According to ωB97M-V//ωB97X-D3(BJ), gaseous MoCp2Br⁺ (cation of: bromobis(cyclopentadienyl)molybdenum) (remark: a ground state's spin is unsure) has a ground-state multiplicity of 1.
According to DFT (r2SCAN), Ru migration by the interstitial mechanism in bixbyite In2O3 (Ia-3) (path: the lowest for long-range travel, charge +2) (remark: a change of spin could lower the barrier; a doubtful electronic state; not checked against measurements) has a migration energy barrier of 2.20 eV and a migration volume (positive if pressure raises the barrier) of 9.5 Å³.